Relaxed structures from a DFT study of a Si dangling bond (backed by two Si and one O) near the interface of SiO2 on Si(001) (model 3)

They can include metastable forms and reference structures, such as a clean host or a free molecule. Learned potentials proposed many of the starting structures, and made any amorphous part.

A reaction's end (H7O69Si133, charge -1), relaxed in r2SCAN:
209
Lattice="10.8886 0 0 0 10.8886 0 0.5359 0.1607 30.0152" pbc="T T T"
O 2.797 8.209 0.13
O 8.29 2.708 0.256
H 1.619 4.303 0.464
Si 1.622 7.118 0.543
Si 4.411 4.047 0.605
Si 3.938 9.3 0.633
Si 1.302 1.271 0.714
Si 7.226 1.566 0.794
Si 9.398 3.798 0.82
Si 7.43 7.38 0.803
Si 9.13 9.096 0.766
Si 2.494 5.112 1.44
Si 2.841 0.028 1.979
Si 8.311 5.523 1.999
Si 0.1 8.219 1.974
Si 5.54 8.173 1.988
Si 10.924 2.624 2.143
Si 5.681 2.787 2.095
Si 8.282 10.841 2.105
Si 4.131 6.666 3.193
Si 4.229 1.389 3.341
Si 1.475 4.074 3.315
Si 6.973 4.188 3.439
Si 9.722 6.8 3.383
Si 1.473 9.562 3.363
Si 6.823 9.558 3.403
Si 9.627 1.278 3.491
Si 2.899 8.135 4.612
Si 2.864 2.761 4.693
Si 0.183 5.445 4.734
Si 5.538 5.529 4.713
Si 8.278 8.176 4.692
Si 5.535 0.042 4.772
Si 8.304 2.75 4.76
Si 0.151 10.866 4.801
Si 1.511 1.391 6.087
Si 6.923 1.402 6.109
Si 4.228 4.119 6.069
Si 9.696 4.089 6.098
Si 1.54 6.836 6.055
Si 6.938 6.825 6.089
Si 4.167 9.522 6.063
Si 9.638 9.51 6.101
Si 2.868 5.467 7.442
Si 8.313 5.455 7.432
Si 0.142 8.156 7.426
Si 5.565 8.197 7.434
Si 2.846 10.9 7.441
Si 0.149 2.728 7.466
Si 5.57 2.763 7.451
Si 8.293 10.907 7.45
Si 4.206 1.388 8.784
Si 9.659 1.37 8.828
Si 1.515 4.093 8.808
Si 6.954 4.104 8.81
Si 4.226 6.828 8.819
Si 9.681 6.797 8.794
Si 1.478 9.536 8.797
Si 6.915 9.558 8.807
Si 8.293 8.16 10.117
Si 2.878 2.739 10.171
Si 8.294 2.74 10.191
Si 11.035 5.434 10.159
Si 5.6 5.463 10.172
Si 2.844 8.193 10.171
Si 5.55 10.941 10.154
Si 11.021 10.884 10.177
Si 1.52 1.362 11.517
Si 6.882 1.404 11.547
Si 4.25 4.098 11.539
Si 9.682 4.095 11.546
Si 1.507 6.78 11.519
Si 6.967 6.821 11.531
Si 9.627 9.502 11.493
Si 4.194 9.595 11.521
Si 10.961 8.092 12.831
Si 5.582 8.227 12.815
Si 8.219 10.849 12.812
Si 11.061 2.714 12.864
Si 2.911 5.458 12.896
Si 8.325 5.458 12.921
Si 2.852 10.93 12.948
Si 5.567 2.78 12.987
Si 9.602 1.317 14.077
Si 1.43 9.44 14.129
Si 1.565 4.059 14.232
Si 4.283 6.898 14.208
Si 6.973 4.162 14.347
Si 9.666 6.795 14.334
Si 6.89 9.528 14.256
Si 4.205 1.416 14.383
Si 10.885 10.751 15.393
Si 8.38 2.678 15.542
Si 2.813 8.18 15.523
Si 11.103 5.391 15.598
Si 8.263 8.196 15.647
Si 5.764 5.759 15.653
Si 5.584 10.906 15.677
Si 3.047 2.976 15.763
O 1.069 0.874 16.116
Si 10.115 3.644 16.794
Si 7.266 1.149 16.931
Si 4.216 4.632 16.869
Si 1.791 6.566 16.893
Si 4.003 9.636 16.89
Si 9.403 9.757 16.914
Si 0.827 2.004 17.25
O 2.341 2.605 17.26
Si 6.91 7.129 17.255
O 3.014 5.613 17.434
O 8.348 10.909 17.449
H 3.102 10.566 17.627
O 6.74 1.986 18.235
O 5.005 4.006 18.152
H 9.721 4.018 18.165
O 1.073 7.211 18.208
O 9.988 8.995 18.25
Si 5.372 8.529 18.378
O 11.204 1.211 18.568
Si 6.301 3.399 18.889
O 7.549 4.444 18.903
O 9.555 6.428 18.944
Si 10.612 7.668 18.956
Si 7.977 6.012 19.122
O 5.993 9.798 19.246
O 4.744 7.509 19.516
Si 10.918 1.204 20.154
O 5.835 3.118 20.396
O 9.327 1.139 20.511
O 11.034 8.091 20.46
O 0.665 2.561 20.725
O 7.713 6.301 20.714
Si 5.654 10.373 20.728
O 4.676 0.768 20.763
O 0.698 10.735 20.753
O 3.255 2.92 21.052
Si 4.547 7.641 21.124
Si 4.727 2.315 21.249
O 1.59 4.929 21.419
Si 10.934 9.399 21.408
O 7.039 10.852 21.384
O 3.024 7.234 21.483
O 4.913 9.172 21.538
Si 8.596 0.216 21.641
Si 1.783 3.312 21.607
O 9.354 9.675 21.662
O 5.499 6.639 21.949
Si 7 6.087 22.161
Si 2.332 6.042 22.332
O 6.987 4.534 22.641
O 5.242 2.478 22.777
O 0.793 9.13 22.805
O 8.75 0.934 23.07
O 1.524 2.809 23.116
O 3.479 5.218 23.122
O 7.687 6.969 23.332
O 1.35 6.66 23.445
Si 6.22 3.472 23.613
H 1.954 3.237 23.865
Si 0.658 8.021 23.973
O 10.008 7.689 24.233
Si 8.112 1.183 24.528
O 7.235 2.545 24.461
O 5.335 4.323 24.665
Si 3.926 5.103 24.664
Si 8.562 7.181 24.68
O 7.204 10.782 24.951
O 2.74 4.226 25.345
O 4.079 6.569 25.308
O 1.33 8.567 25.315
O 9.358 1.403 25.529
O 8.665 5.754 25.451
O 7.959 8.33 25.658
O 5.448 8.818 25.759
H 2.815 10.543 25.848
Si 6.904 9.528 25.952
O 0.779 2.686 26.197
Si 4.553 7.635 26.439
Si 2.131 9.395 26.454
Si 10.173 2.217 26.662
Si 2.057 3.566 26.661
Si 8.975 5.167 26.937
O 9.341 3.583 26.954
O 3.243 8.358 27.061
O 3.166 2.605 27.328
O 5.35 4.104 27.395
O 10.229 6.03 27.517
O 5.401 6.786 27.535
O 6.981 10.13 27.457
O 5.412 1.371 27.645
O 1.088 9.941 27.562
O 1.653 4.76 27.657
O 7.637 5.372 27.812
O 10.361 1.177 27.895
Si 4.639 2.755 27.979
Si 6.053 5.404 28.098
Si 6.168 0.197 28.492
Si 0.544 5.569 28.523
Si 11.023 10.747 28.598
O 1.27 6.836 29.214
O 9.906 9.732 29.196
O 5.101 10.17 29.295
H 7.698 7.289 29.381
O 7.186 0.941 29.491
O 10.712 4.545 29.532
O 4.567 2.974 29.574
H 2.4 2.318 29.707
O 5.8 5.294 29.694
O 0.97 0.307 29.897

A reaction's end (H7O69Si133, charge -1), relaxed in r2SCAN:
209
Lattice="10.8886 0 0 0 10.8886 0 0.5359 0.1607 30.0152" pbc="T T T"
O 8.287 2.715 0.249
O 2.794 8.21 0.167
Si 4.125 4.118 0.337
Si 1.66 7.095 0.647
Si 3.922 9.331 0.622
Si 1.337 1.355 0.749
Si 7.162 1.608 0.767
Si 9.406 3.781 0.823
Si 7.442 7.402 0.765
Si 9.134 9.137 0.768
Si 5.532 2.862 1.942
Si 2.848 5.446 1.912
Si 5.564 8.226 1.95
Si 2.84 0.055 1.991
Si 8.296 5.532 1.961
Si 0.076 8.226 1.977
Si 8.255 10.889 2.084
Si 10.915 2.648 2.185
Si 4.243 1.429 3.317
Si 1.474 4.128 3.334
Si 6.906 4.159 3.34
Si 4.207 6.803 3.304
Si 1.445 9.59 3.35
Si 9.692 6.802 3.375
Si 6.827 9.589 3.41
Si 9.601 1.293 3.513
Si 2.841 2.755 4.684
Si 8.248 2.772 4.73
Si 0.135 5.451 4.748
Si 5.553 5.487 4.722
Si 2.841 8.193 4.659
Si 8.261 8.183 4.689
Si 5.514 0.067 4.765
Si 0.123 10.873 4.809
Si 1.486 1.4 6.088
Si 6.901 1.416 6.104
Si 4.192 4.115 6.07
Si 9.642 4.094 6.093
Si 1.502 6.837 6.068
Si 6.915 6.839 6.086
Si 9.615 9.514 6.106
Si 4.16 9.553 6.078
Si 2.845 5.475 7.445
Si 8.278 5.461 7.436
Si 5.541 8.204 7.438
Si 11.002 8.165 7.438
Si 2.818 10.914 7.449
Si 8.27 10.919 7.447
Si 11.001 2.737 7.457
Si 5.544 2.768 7.452
Si 4.183 1.397 8.789
Si 9.635 1.377 8.828
Si 1.485 4.098 8.801
Si 6.923 4.111 8.814
Si 4.203 6.835 8.823
Si 9.652 6.802 8.796
Si 1.455 9.543 8.803
Si 6.895 9.567 8.806
Si 8.27 8.169 10.119
Si 5.528 0.058 10.155
Si 2.85 2.747 10.17
Si 8.27 2.746 10.191
Si 11.009 5.439 10.157
Si 5.575 5.47 10.178
Si 2.822 8.2 10.175
Si 10.998 10.892 10.18
Si 1.499 1.368 11.52
Si 6.86 1.41 11.547
Si 4.225 4.102 11.541
Si 9.66 4.1 11.546
Si 1.484 6.785 11.517
Si 6.946 6.828 11.533
Si 9.605 9.508 11.495
Si 4.174 9.601 11.524
Si 10.942 8.098 12.83
Si 5.564 8.234 12.816
Si 8.197 10.855 12.813
Si 11.04 2.719 12.866
Si 2.889 5.464 12.895
Si 8.305 5.465 12.921
Si 2.833 10.937 12.95
Si 5.545 2.784 12.988
Si 9.582 1.321 14.076
Si 1.414 9.444 14.129
Si 1.547 4.065 14.232
Si 4.267 6.901 14.206
Si 6.954 4.167 14.345
Si 9.649 6.801 14.333
Si 6.871 9.534 14.259
Si 4.186 1.418 14.386
Si 10.87 10.757 15.392
Si 8.361 2.683 15.54
Si 2.8 8.185 15.521
Si 11.085 5.398 15.596
Si 8.251 8.203 15.645
Si 5.751 5.765 15.653
Si 5.564 10.908 15.684
Si 3.032 2.983 15.762
O 1.056 0.887 16.104
Si 10.097 3.65 16.789
Si 7.25 1.154 16.931
Si 4.205 4.637 16.87
Si 1.779 6.57 16.887
Si 3.989 9.631 16.9
Si 9.391 9.764 16.915
Si 0.809 2.012 17.243
O 2.324 2.614 17.257
Si 6.904 7.132 17.253
O 3.001 5.618 17.431
O 8.333 10.914 17.447
H 3.084 10.559 17.635
O 6.729 1.993 18.233
O 4.994 4.012 18.151
H 9.704 4.02 18.162
O 1.065 7.223 18.198
O 9.975 9.001 18.249
Si 5.369 8.527 18.386
O 11.182 1.216 18.555
Si 6.29 3.405 18.89
O 7.539 4.451 18.902
O 9.553 6.433 18.935
Si 10.607 7.676 18.953
Si 7.975 6.017 19.121
O 5.983 9.803 19.245
O 4.772 7.495 19.529
Si 10.914 1.21 20.144
O 5.828 3.12 20.395
O 9.327 1.137 20.514
O 11.04 8.098 20.452
O 0.661 2.571 20.706
O 7.722 6.31 20.712
Si 5.659 10.37 20.735
O 0.708 10.743 20.731
O 4.684 0.766 20.778
O 3.25 2.915 21.041
Si 4.569 7.63 21.139
Si 4.723 2.317 21.253
O 1.588 4.93 21.415
Si 10.958 9.408 21.399
O 7.052 10.833 21.382
O 3.046 7.22 21.482
O 4.922 9.166 21.544
Si 8.606 0.211 21.648
Si 1.78 3.313 21.598
O 9.381 9.679 21.674
O 5.526 6.64 21.974
Si 7.027 6.076 22.167
Si 2.341 6.035 22.331
O 7.019 4.512 22.614
O 5.234 2.494 22.781
O 0.851 9.143 22.777
O 8.747 0.93 23.074
O 1.516 2.801 23.102
O 3.48 5.195 23.112
O 7.733 6.926 23.348
O 1.365 6.668 23.442
Si 6.237 3.475 23.603
H 1.975 3.197 23.851
Si 0.696 8.047 23.957
O 10.035 7.756 24.195
Si 8.114 1.179 24.535
O 7.229 2.534 24.459
O 5.384 4.37 24.643
Si 3.945 5.093 24.652
Si 8.623 7.186 24.679
O 7.224 10.77 24.972
O 2.806 4.16 25.332
O 4.047 6.567 25.288
O 1.365 8.592 25.3
O 9.365 1.426 25.521
O 8.82 5.784 25.473
O 7.988 8.314 25.656
O 5.472 8.786 25.739
H 2.864 10.553 25.843
Si 6.923 9.5 25.954
O 0.829 2.634 26.159
Si 4.562 7.612 26.422
Si 2.172 9.409 26.446
Si 10.213 2.223 26.64
Si 2.094 3.524 26.645
O 9.428 3.608 26.961
Si 9.028 5.184 26.97
O 3.269 8.359 27.056
O 3.178 2.576 27.368
O 5.386 4.039 27.371
O 5.445 1.296 27.53
O 5.402 6.738 27.495
O 7 10.061 27.474
O 1.618 4.751 27.564
O 1.13 9.956 27.556
O 10.221 6.036 27.69
O 7.643 5.363 27.759
O 10.376 1.184 27.873
Si 4.692 2.677 27.955
Si 6.06 5.359 28.072
Si 6.182 0.176 28.463
Si 0.603 5.506 28.568
Si 11.085 10.792 28.585
O 9.988 9.782 29.222
O 1.392 6.693 29.324
H 7.685 7.329 29.347
O 5.092 10.179 29.284
H 3.525 4.676 29.4
O 7.203 0.925 29.458
O 4.774 2.751 29.564
O 10.891 4.422 29.598
O 5.855 5.257 29.671
O 1.073 0.433 29.825
H 2.468 2.527 29.876

A reaction's end (H7O69Si133, charge -1), relaxed in r2SCAN:
209
Lattice="10.8886 0 0 0 10.8886 0 0.5359 0.1607 30.0152" pbc="T T T"
Si 3.368 9.677 0.014
O 2.778 8.135 0.052
O 8.317 2.707 0.291
Si 4.382 4.098 0.647
Si 1.637 7.085 0.589
Si 1.196 1.35 0.744
Si 7.252 1.551 0.792
Si 7.337 7.433 0.848
Si 9.09 9.083 0.773
Si 9.391 3.817 0.864
Si 2.792 0.062 1.91
Si 2.841 5.443 1.865
Si 5.457 8.392 1.923
Si 8.276 5.562 1.971
Si 0.075 8.197 1.961
Si 5.668 2.758 2.058
Si 8.28 10.83 2.133
Si 10.893 2.685 2.218
Si 4.287 6.812 3.243
Si 4.234 1.345 3.305
Si 1.517 4.101 3.333
Si 1.474 9.556 3.311
Si 6.984 4.154 3.403
Si 9.716 6.779 3.386
Si 6.849 9.499 3.434
Si 9.627 1.263 3.527
Si 2.872 8.144 4.616
Si 2.878 2.718 4.68
Si 0.179 5.432 4.745
Si 5.555 5.463 4.716
Si 8.317 8.168 4.721
Si 8.291 2.729 4.769
Si 0.167 10.835 4.798
Si 5.556 10.906 4.758
Si 1.515 1.368 6.082
Si 6.912 1.385 6.117
Si 4.227 4.08 6.075
Si 9.688 4.072 6.099
Si 1.535 6.825 6.063
Si 6.942 6.811 6.078
Si 4.179 9.514 6.055
Si 9.666 9.492 6.127
Si 2.873 5.45 7.437
Si 8.305 5.438 7.432
Si 5.567 8.178 7.428
Si 2.849 10.879 7.439
Si 8.298 10.894 7.449
Si 0.148 2.708 7.459
Si 5.569 2.74 7.467
Si 0.157 8.144 7.453
Si 4.208 1.363 8.79
Si 9.662 1.354 8.829
Si 1.516 4.076 8.801
Si 6.955 4.088 8.816
Si 4.231 6.812 8.818
Si 9.679 6.78 8.795
Si 1.492 9.521 8.812
Si 6.92 9.541 8.803
Si 8.294 8.146 10.119
Si 2.878 2.721 10.169
Si 8.301 2.725 10.194
Si 11.035 5.416 10.156
Si 5.605 5.45 10.175
Si 2.857 8.177 10.179
Si 5.556 10.92 10.157
Si 11.025 10.87 10.181
Si 1.522 1.351 11.522
Si 6.887 1.39 11.546
Si 4.253 4.083 11.537
Si 9.686 4.082 11.549
Si 1.509 6.766 11.516
Si 6.97 6.809 11.535
Si 9.629 9.488 11.493
Si 4.203 9.579 11.529
Si 10.965 8.079 12.829
Si 5.589 8.215 12.822
Si 8.223 10.837 12.813
Si 11.065 2.703 12.869
Si 2.914 5.445 12.892
Si 8.33 5.447 12.924
Si 2.858 10.918 12.95
Si 5.573 2.768 12.985
Si 9.603 1.307 14.077
Si 1.434 9.428 14.127
Si 1.57 4.052 14.233
Si 4.285 6.885 14.209
Si 6.977 4.153 14.349
Si 9.671 6.785 14.336
Si 6.896 9.519 14.26
Si 4.212 1.406 14.381
Si 10.891 10.744 15.391
Si 8.384 2.67 15.543
Si 2.815 8.168 15.523
Si 11.109 5.385 15.601
Si 8.273 8.19 15.648
Si 5.771 5.755 15.656
Si 5.589 10.898 15.68
Si 3.06 2.973 15.755
O 1.08 0.873 16.101
Si 10.122 3.635 16.793
Si 7.271 1.143 16.935
Si 4.224 4.627 16.87
Si 1.795 6.558 16.902
Si 4.004 9.626 16.887
Si 9.412 9.753 16.914
Si 0.841 1.999 17.24
O 2.354 2.6 17.251
Si 6.917 7.129 17.256
O 3.02 5.605 17.438
O 8.355 10.902 17.45
H 3.101 10.556 17.623
O 6.747 1.98 18.239
O 5.012 3.998 18.151
H 9.731 4.008 18.167
O 1.08 7.203 18.219
O 9.998 8.993 18.249
Si 5.377 8.531 18.379
O 0.345 1.204 18.56
Si 6.31 3.396 18.889
O 7.559 4.442 18.897
O 9.56 6.43 18.953
Si 10.619 7.67 18.964
Si 7.982 6.011 19.121
O 5.983 9.815 19.235
O 4.765 7.512 19.526
Si 10.929 1.218 20.141
O 5.846 3.122 20.398
O 9.332 1.15 20.466
O 11.035 8.108 20.466
O 0.663 2.584 20.709
O 7.707 6.297 20.711
Si 5.648 10.396 20.717
O 4.663 0.787 20.757
O 0.702 10.754 20.76
O 3.253 2.956 21.017
Si 4.559 7.66 21.132
Si 4.716 2.336 21.239
O 1.583 4.953 21.437
Si 10.931 9.42 21.41
O 7.038 10.882 21.357
O 3.036 7.246 21.482
O 4.913 9.196 21.534
Si 8.596 0.247 21.608
Si 1.784 3.333 21.593
O 9.351 9.704 21.657
O 5.516 6.676 21.974
Si 7.007 6.093 22.165
Si 2.34 6.063 22.342
O 6.968 4.539 22.64
O 5.204 2.505 22.775
O 0.786 9.154 22.809
O 8.753 1.002 23.016
O 1.545 2.804 23.096
O 3.487 5.235 23.127
O 7.73 6.948 23.332
O 1.38 6.699 23.465
Si 6.195 3.485 23.613
H 1.977 3.232 23.844
Si 0.675 8.055 23.989
O 10.033 7.695 24.259
Si 8.095 1.193 24.475
O 7.204 2.546 24.45
O 5.331 4.342 24.68
Si 3.918 5.117 24.675
Si 8.584 7.186 24.689
O 7.193 10.765 24.825
O 2.732 4.217 25.329
O 4.06 6.583 25.326
O 1.34 8.629 25.323
O 9.325 1.404 25.498
O 8.691 5.779 25.495
O 7.955 8.345 25.632
O 5.448 8.842 25.776
Si 6.911 9.558 25.89
H 2.786 10.61 25.937
O 0.753 2.667 26.164
Si 4.544 7.658 26.449
Si 2.111 9.437 26.501
Si 10.143 2.207 26.635
Si 2.034 3.538 26.63
O 9.327 3.577 26.951
Si 8.954 5.159 26.975
O 3.234 8.386 27.071
O 3.136 2.582 27.314
O 7.064 10.261 27.339
O 5.297 4.117 27.432
O 5.388 6.801 27.539
O 1.628 4.733 27.623
O 10.189 5.99 27.64
O 1.033 9.931 27.605
O 5.379 1.409 27.769
O 7.599 5.347 27.824
O 10.311 1.166 27.863
Si 4.571 2.784 28.032
Si 6.018 5.418 28.116
Si 6.253 0.215 28.464
Si 0.549 5.491 28.56
Si 10.959 10.763 28.62
H 3.037 10.515 29.028
O 9.856 9.726 29.203
O 5.342 10.033 29.249
O 1.327 6.691 29.295
O 7.284 0.959 29.447
H 7.669 7.313 29.417
O 4.382 3.095 29.611
O 10.844 4.427 29.604
H 2.245 2.418 29.724
O 5.766 5.32 29.714
O 0.813 0.4 29.951

A reaction's end (H7O69Si133, charge -1), relaxed in r2SCAN:
209
Lattice="10.8886 0 0 0 10.8886 0 0.5359 0.1607 30.0152" pbc="T T T"
O 2.862 8.215 0.165
O 8.361 2.729 0.283
Si 1.462 1.399 0.39
Si 4.417 4.155 0.635
Si 1.695 7.133 0.615
Si 3.965 9.348 0.692
Si 7.294 1.584 0.798
Si 7.48 7.383 0.819
Si 9.155 9.118 0.785
Si 9.502 3.773 0.879
Si 2.779 0.097 1.924
Si 2.841 5.434 1.867
Si 5.683 2.783 2.05
Si 8.36 5.513 2.005
Si 0.123 8.229 1.984
Si 5.602 8.216 1.991
Si 0.18 2.539 2.075
Si 8.332 10.868 2.136
Si 4.228 1.374 3.304
Si 1.498 4.067 3.296
Si 4.241 6.768 3.293
Si 1.506 9.591 3.342
Si 6.996 4.162 3.411
Si 9.747 6.804 3.393
Si 6.872 9.579 3.437
Si 9.701 1.316 3.493
Si 2.862 8.156 4.648
Si 2.881 2.744 4.679
Si 0.195 5.425 4.729
Si 5.577 5.466 4.74
Si 8.31 8.176 4.708
Si 5.544 0.058 4.765
Si 8.32 2.733 4.752
Si 0.172 10.858 4.805
Si 1.528 1.382 6.085
Si 6.937 1.398 6.113
Si 4.224 4.089 6.085
Si 9.7 4.079 6.094
Si 1.542 6.807 6.076
Si 6.952 6.827 6.091
Si 4.192 9.524 6.064
Si 9.662 9.511 6.115
Si 8.319 5.441 7.433
Si 0.151 8.145 7.44
Si 5.575 8.19 7.439
Si 2.856 10.89 7.443
Si 0.158 2.717 7.462
Si 5.58 2.747 7.463
Si 2.879 5.451 7.459
Si 8.305 10.902 7.456
Si 4.214 1.374 8.792
Si 9.671 1.363 8.832
Si 1.521 4.076 8.814
Si 6.96 4.096 8.816
Si 4.236 6.821 8.826
Si 9.684 6.787 8.799
Si 1.489 9.526 8.804
Si 6.928 9.551 8.812
Si 8.299 8.15 10.125
Si 2.882 2.722 10.18
Si 8.304 2.731 10.196
Si 11.039 5.422 10.162
Si 5.609 5.455 10.18
Si 2.854 8.184 10.179
Si 5.559 10.929 10.161
Si 11.03 10.875 10.184
Si 1.526 1.351 11.53
Si 4.255 4.088 11.543
Si 1.511 6.771 11.522
Si 6.973 6.813 11.541
Si 9.634 9.493 11.498
Si 4.202 9.586 11.53
Si 6.889 1.396 11.55
Si 9.688 4.087 11.554
Si 10.966 8.082 12.836
Si 5.587 8.218 12.825
Si 8.223 10.839 12.815
Si 11.066 2.705 12.873
Si 2.915 5.447 12.9
Si 8.331 5.45 12.93
Si 5.572 2.772 12.991
Si 2.859 10.92 12.958
Si 9.603 1.308 14.079
Si 1.435 9.429 14.135
Si 1.57 4.053 14.241
Si 4.285 6.888 14.216
Si 9.671 6.788 14.342
Si 6.896 9.521 14.264
Si 4.21 1.411 14.388
Si 6.976 4.155 14.353
Si 10.888 10.744 15.393
Si 8.384 2.671 15.545
Si 2.815 8.17 15.534
Si 11.107 5.386 15.607
Si 5.767 5.751 15.663
Si 8.268 8.189 15.656
Si 5.59 10.903 15.68
Si 3.052 2.969 15.773
O 1.073 0.88 16.099
Si 10.116 3.639 16.8
Si 7.271 1.147 16.936
Si 4.219 4.626 16.882
Si 1.791 6.56 16.911
Si 4.008 9.634 16.889
Si 9.408 9.754 16.92
Si 0.826 1.995 17.247
O 2.341 2.595 17.267
Si 6.915 7.121 17.265
O 3.014 5.605 17.446
O 8.352 10.904 17.453
H 3.105 10.563 17.627
O 6.748 1.988 18.238
O 5.011 4.005 18.164
H 9.715 4.013 18.169
O 1.07 7.201 18.226
O 9.991 8.991 18.256
Si 5.375 8.527 18.375
O 11.197 1.18 18.549
Si 6.305 3.394 18.902
O 7.55 4.444 18.932
O 9.551 6.43 18.971
Si 10.611 7.669 18.974
Si 7.974 6.013 19.151
O 6.003 9.791 19.245
O 4.733 7.51 19.506
Si 10.911 1.199 20.136
O 5.835 3.099 20.403
O 9.32 1.136 20.494
O 11.027 8.105 20.475
O 0.654 2.567 20.68
O 7.708 6.307 20.744
Si 5.658 10.366 20.726
O 4.671 0.753 20.754
O 0.7 10.745 20.759
O 3.245 2.899 21.019
Si 4.529 7.644 21.113
Si 4.714 2.299 21.242
O 1.608 4.93 21.328
Si 10.937 9.415 21.424
O 7.038 10.851 21.384
O 2.999 7.26 21.461
O 4.917 9.165 21.535
Si 8.592 0.235 21.643
Si 1.775 3.318 21.558
O 9.361 9.701 21.691
O 5.468 6.626 21.933
Si 6.964 6.079 22.176
Si 2.298 6.047 22.273
O 6.945 4.52 22.635
O 5.2 2.469 22.778
O 0.804 9.14 22.817
O 8.731 0.992 23.053
O 1.498 2.85 23.074
O 3.442 5.252 23.096
O 1.246 6.62 23.345
O 7.606 6.935 23.39
Si 6.169 3.471 23.613
H 1.919 3.291 23.821
Si 0.606 7.981 23.931
O 9.935 7.725 24.143
Si 8.096 1.22 24.518
O 7.185 2.559 24.472
Si 3.885 5.139 24.639
O 5.279 4.333 24.653
Si 8.532 7.198 24.694
O 7.211 10.798 24.925
O 2.678 4.279 25.305
O 4.066 6.601 25.289
O 1.279 8.393 25.315
O 9.338 1.473 25.514
O 8.73 5.804 25.508
O 7.939 8.352 25.672
O 5.429 8.861 25.748
H 2.622 10.477 25.682
Si 6.889 9.563 25.942
O 0.774 2.7 26.21
Si 4.531 7.674 26.42
Si 2.03 9.342 26.397
Si 2.057 3.587 26.637
Si 10.162 2.244 26.672
O 9.357 3.622 27.005
Si 9.003 5.21 26.998
O 3.211 8.393 27.031
O 3.219 2.652 27.243
O 5.39 4.156 27.421
O 6.964 10.199 27.431
O 5.391 6.837 27.519
O 0.939 9.864 27.47
O 10.253 6.045 27.637
O 1.685 4.775 27.652
O 5.435 1.465 27.802
O 7.649 5.443 27.843
H 3.066 0.412 27.914
O 10.324 1.168 27.872
Si 4.622 2.845 28.021
Si 6.059 5.474 28.11
H 3.305 10.687 28.249
Si 6.22 0.239 28.537
Si 0.611 5.559 28.572
Si 11.001 10.738 28.569
O 9.882 9.746 29.215
O 1.414 6.765 29.289
H 7.729 7.327 29.397
O 5.228 10.166 29.378
O 7.309 0.939 29.489
O 4.402 3.194 29.581
O 10.874 4.531 29.627
O 5.794 5.397 29.712
O 1.006 0.303 29.818
